Calculated properties

- Ti3Sn (Pm-3n), (210) surface: DFT-r2SCAN work function 4.02 eV